Computed values

With HSE06, we obtain for O substituting for N in MoN (Pm-3m) (1 in 12) a substitution energy E_sub of -2.61 eV.